{"compound": "trigonal ordered MoS₁.₅Se₀.₅", "space_group": "P3m1", "method": "GFN1-xTB (tight binding)", "remark": "doubtful: it relaxed to a cell whose proportions differ from the given one's by over 8%", "volume [Å³ per atom]": 18.5}
{"compound": "In3AlAs2P2", "space_group": "Pmm2", "system": "2 + 2 superlattice", "method": "DFT (PBE)", "volume [Å³ per atom]": 26.4}
{"compound": "Tl2Al2SSe3", "space_group": "P3m1", "method": "PBE+D3(BJ)", "volume [Å³ per atom]": 26.2}
{"compound": "ZnSnSe2", "space_group": "Pm", "method": "DFT (PBEsol)", "volume [Å³ per atom]": 25.7}
{"compound": "Al2Ga2SbAs3", "space_group": "P3m1", "system": "2 + 2 superlattice", "method": "GFN1-xTB (tight binding)", "volume [Å³ per atom]": 23.9}
{"compound": "Sc2TaVAl2As2", "space_group": "Pm", "system": "2 + 2 superlattice", "method": "PET-MAD-S 1.6 (machine-learned potential)", "volume [Å³ per atom]": 17.0}
{"compound": "rhombohedral CsRbSnCl₆", "space_group": "R3̄m", "system": "m/n superlattice, m = 2, n = 2", "method": "DFT (PBEsol)", "volume [Å³ per atom]": 29.7}
{"compound": "Sc2TaNbAuAg", "space_group": "Cm", "system": "1 + 1 superlattice", "method": "SevenNet-0 (machine-learned potential)", "volume [Å³ per atom]": 19.6}
{"compound": "trigonal ordered ZnS₀.₅Se₀.₅", "space_group": "P3m1", "method": "PBE+D3", "volume [Å³ per atom]": 21.2}
{"compound": "CuPt-ordered In₀.₅Al₀.₅P", "space_group": "R3m", "method": "GFN1-xTB (tight binding)", "volume [Å³ per atom]": 23.8}
{"compound": "orthorhombic In₂GaAlAs₂P₂", "space_group": "Pmm2", "system": "m/n superlattice, m = 2, n = 2", "method": "SevenNet-0 (machine-learned potential)", "volume [Å³ per atom]": 24.9}
{"compound": "monoclinic TiMoSSe₂Te", "space_group": "Pm", "system": "m/n superlattice, m = 1, n = 1", "method": "r²SCAN+D3(BJ)", "volume [Å³ per atom]": 21.8}